{"compound": "B8O", "space_group": "Cm", "system": "at 300 K", "method": "r²SCAN", "phonon frequency below which 50% of the heat is carried [1/cm]": 153, "phonon frequency below which 90% of the heat is carried [1/cm]": 288}
{"compound": "Sr4N2HBr", "space_group": "R-3m", "system": "at 300 K", "method": "r²SCAN", "phonon frequency below which 50% of the heat is carried [1/cm]": 67, "phonon frequency below which 90% of the heat is carried [1/cm]": 136}
{"compound": "PtSO4", "space_group": "P42/m", "system": "at 600 K", "method": "r²SCAN", "phonon frequency below which 50% of the heat is carried [1/cm]": 57, "phonon frequency below which 90% of the heat is carried [1/cm]": 147}
{"compound": "RbTbSe2", "space_group": "R-3m", "system": "at 600 K", "method": "r2SCAN+rVV10", "phonon frequency below which 50% of the heat is carried [1/cm]": 52, "phonon frequency below which 90% of the heat is carried [1/cm]": 104}
{"compound": "Nowotny–Juza lithium zinc nitride", "system": "T/K = 600", "method": "r²SCAN", "phonon frequency below which 50% of the heat is carried [1/cm]": 127, "phonon frequency below which 90% of the heat is carried [1/cm]": 380}
{"compound": "SbSe3V", "space_group": "Pnma", "system": "T/K = 300", "method": "r2SCAN+rVV10", "phonon frequency below which 50% of the heat is carried [1/cm]": 36, "phonon frequency below which 90% of the heat is carried [1/cm]": 102}
{"compound": "α-CaAlF5", "space_group": "C2/c", "system": "at 300 K", "method": "r²SCAN", "phonon frequency below which 50% of the heat is carried [1/cm]": 85, "phonon frequency below which 90% of the heat is carried [1/cm]": 376}
{"compound": "cesium diiodobromide", "space_group": "Pnma", "system": "T/K = 300", "method": "r2SCAN+rVV10", "phonon frequency below which 50% of the heat is carried [1/cm]": 19, "phonon frequency below which 90% of the heat is carried [1/cm]": 51}
{"compound": "O2ScTeY", "space_group": "P21/m", "system": "T/K = 300", "method": "r²SCAN", "phonon frequency below which 50% of the heat is carried [1/cm]": 57, "phonon frequency below which 90% of the heat is carried [1/cm]": 205}
{"compound": "AuCs3Si4", "space_group": "Pmmn", "system": "T/K = 300", "method": "r²SCAN", "phonon frequency below which 50% of the heat is carried [1/cm]": 24, "phonon frequency below which 90% of the heat is carried [1/cm]": 86}
{"compound": "MnO6Sc2V", "space_group": "P1", "system": "T/K = 300", "method": "r2SCAN+U", "phonon frequency below which 50% of the heat is carried [1/cm]": 72, "phonon frequency below which 90% of the heat is carried [1/cm]": 182}
{"compound": "Sr2GeO4", "space_group": "I4/mmm", "system": "at 600 K", "method": "r²SCAN", "phonon frequency below which 50% of the heat is carried [1/cm]": 79, "phonon frequency below which 90% of the heat is carried [1/cm]": 340}